First-principles data

Within r2SCAN, an unsupported (0001) film with a thickness of 2.99 nm, made of hexagonal Ru (P6₃/mmc) (number of atomic layers N = 14) (remark: this method missed its lab check on elements' work functions) is found to have an electron work function of 4.98 eV. Within RPBE on rescaled r2SCAN geometries, a free-standing 0.76 nm thick (110) film of Cu (Fm-3m) (6 atomic layers, with 5.5 N atoms/nm² adsorbed in an ordered layer on the top face) (remark: this method missed its lab check on elements' work functions) is found to have a (Φ_top + Φ_bottom)/2 of 4.38 eV. CH adsorbed on Mo(110) (supercell area of 1.12 nm²) was studied in rev-vdW-DF2 (remark: at best metastable in rev-vdW-DF2; lies above a mixture of thinner and denser layers in rev-vdW-DF2), where its Φ at 12.5 adsorbates per nm² equals 4.27 eV and its Bader net charge per adsorbed species (mean) at 12.5/nm² equals -0.80 e. an adlayer of atomic Si on Si-terminated C49-TiSi2(021) (axes a < c < b) (supercell area of 1.36 nm²) was studied in rev-vdW-DF2 (remark: lies above a mixture of thinner and denser layers in rev-vdW-DF2), where its Φ at 11.1 adsorbates per nm² equals 4.83 eV and its Bader net charge per adsorbed species (mean) at 11.1/nm² equals -0.05 e. Within PBEsol on rescaled r2SCAN geometries, a free-standing 1.13 nm thick (110) film of MoSi2 (I4/mmm) (5 atomic layers) (remark: this method missed its lab check on elements' work functions) is found to have an electron work function of 4.23 eV. Within rev-vdW-DF2, HCOO adsorbed on Ir(211) (supercell area of 1.09 nm²) is found to have a Φ at 0.9 adsorbates per nm² of 5.11 eV, a Bader net charge per adsorbed species (mean) at 0.9/nm² of -0.50 e, a Φ at 2.7 adsorbates per nm² of 4.45 eV, a Bader net charge per adsorbed species (mean) at 2.7/nm² of -0.50 e, a Φ at 3.7 adsorbates per nm² of 4.32 eV and a Bader net charge per adsorbed species (mean) at 3.7/nm² of -0.51 e.